Formula	System	Method	Remark	Result
dissociation of adsorbed HBr into Br* and H* on Mo(110) at a Br precoverage of 3.6 nm⁻²	1.12 nm² cell	r2SCAN+rVV10//rev-vdW-DF2	not checked against measurements	ΔE of reaction with adsorbates at infinite separation -2.54 eV
the reaction (Cp)* → CHCHCHCHCH* on Ru(10-11)	-	optB88-vdW//rev-vdW-DF2	not checked against measurements	ΔE of reaction with adsorbates at infinite separation 0.01 eV
the reaction Ti(C6H6)* → Ti(cyclo[CCHCHCHCHCH])* + H* on Si-terminated C49-TiSi2(021) (axes a < c < b)	-	optB88-vdW//rev-vdW-DF2	this method puts whole depositions too far uphill	ΔE of reaction with adsorbates at infinite separation 0.42 eV
amorphous SiO2 with 4.1 Si-CH3 per nm²	etch step (*O)3Si(CH3) + HF(g) → (*O)3SiF + CH4(g) (HF replacing CH3), at a site where one Si atom starts bonded to O at 1.62, O at 1.64, O at 1.67, C at 1.85 Å, 1.45 nm² cell	HSE06-D3(BJ)//r2SCAN+rVV10	not checked against measurements; may include the release of crowding strain; one patch of a glass that a learned potential made; one site of one small amorphous model	energy of reaction between the separated reactants and the separated products -1.56 eV; reaction energy from the separated reactants to the adsorbed products, before desorption -1.79 eV; E_des of the gaseous product 0.24 eV